Calculated properties

| crystal | symmetry | case | method | result |
|---|---|---|---|---|
| Al3La4I6 | P-31m, #162 | wavelength: 555, thickness: 200 | r²SCAN, from the optical spectrum | free-carrier plasma energy 1.58 eV |
| Mo3Nb2Ta | P-3m1, #164 | (0001) surface plane | r2SCAN | γ_surf 3.1 J/m2 |
| GaScSrBaO5 | C2, #5 | - | r2SCAN | atomic volume 15 Å3/atom |
| IrZnSbSeS | Pca2_1, #29 | - | r²SCAN+rVV10 | atomic volume 20 Å3/atom |
| BiSeCl (bismuth selenide chloride) | Pnma, #62 | - | HSE06 | computed smallest valence-to-conduction band separation at the same k-point 2.43 eV |
| ZrNH | Pnma, #62 | - | r2SCAN | density 6.39 g/cm³; energy above the convex hull of competing phases -22 meV per atom; cohesive energy Ec 5.59 eV per atom |
| Li3OF | R-3c, #167 | - | r2SCAN | shear modulus of elasticity 43 GPa; modulus of elasticity 107 GPa |
| Ta2In3O6 | C2/m, #12 | - | r²SCAN+rVV10 | polarised reflectance contrast ΔR at 633 nm 62 points |
| K3SrO | Cmcm | - | r2SCAN | density 1.38 g/cm³; cohesive energy Ec 2.54 eV per atom |
| AuS | C2/m | - | r²SCAN+rVV10 | density 8.82 g/cm³; energy above the convex hull of competing phases -65 meV per atom; cohesive energy Ec 3.53 eV per atom |
| Ho2Pt | Pnma | - | r2SCAN | transport spin polarization (negative if minority spins dominate) 0.00 %; minimum plasma energy ħω_p over all directions 1.91 eV; intraband plasma frequency maximised over crystal directions 3.18 eV; ρ × λ 20.7 10⁻¹⁶ Ω m²; ρλ along the best axis 14.1 10⁻¹⁶ Ω m²; resistivity–mean free path product along the least favorable axis 34.9 10⁻¹⁶ Ω m² |
| OsRu3Si4 | Im-3m, #229 | - | PBEsol | atomic volume 12 Å3/atom |